[r2SCAN meta-GGA] amorphous-phase InGaZnO4, Ga atom (with a share of the trapped electrons; neighbours O at 1.88, 1.89 and 1.91 Å; nearest metal In at 2.79 Å; 3.29 Å from the defect) at interstitial H (charge -1; as a hydroxyl; nearest metals Ga at 2.6 Å, Zn at 2.6 Å, Zn at 2.8 Å, In at 2.9 Å and In at 3.1 Å) (remark: such values missed their lab check; a learned potential made the glass; metals trap two of the electrons, and in HSE06 such forms are almost never as stable as charge +1): nuclear quadrupole coupling constant C_Q of ⁷¹Ga = -17.8 MHz, quadrupolar asymmetry parameter η_Q = 0.71